Simulation summary

Ca2MnSbO6 in C2/m, neutral Mn-on-Ca antisite, 40-atom cell
functional: r²SCAN+rVV10
remark: not the ground state
computed largest E_g near the Fermi energy: 0.661 eV
computed occupied-unoccupied gap: 0.661 eV

SrPdF5 in C2/c, no. 15
functional: HISS
remark: doubtful: a missing or small moment may come from starting with too little spin, or none
computed largest E_g near the Fermi energy: 1.700 eV
computed occupied-unoccupied gap: 0.000 eV